According to r2SCAN meta-GGA, La3CuSnS7 (space group P63) has a Sn 5s-band center vs. VBM (occupied states) of -8.59 eV, a number of electrons in occupied 5p states per Sn atom of 2.0, a number of electrons in occupied 3p states per S atom of 4.7 and a S 3p-band center vs. VBM (occupied states) of -2.37 eV. According to r2SCAN+rVV10, orthorhombic CsCuUTe3 (space group Cmcm, no. 63) has a U 5f-band center vs. VBM (occupied states) of -0.51 eV, a number of electrons in occupied 5s states per Te atom of 1.7, a Te 5s-band center vs. VBM (occupied states) of -10.67 eV, a number of electrons in occupied 5p states per Te atom of 4.6 and a Te 5p-band center vs. VBM (occupied states) of -2.19 eV. According to r2SCAN+rVV10, CsTiPSe5 (space group P-1) has a Se 4p-band center vs. VBM (occupied states) of -2.02 eV. According to r2SCAN+rVV10, orthorhombic RbCeZnS3 (space group Cmcm, no. 63) has a Zn 3d-band center vs. VBM (occupied states) of -7.89 eV, a number of electrons in occupied 3p states per S atom of 4.9 and a S 3p-band center vs. VBM (occupied states) of -3.35 eV.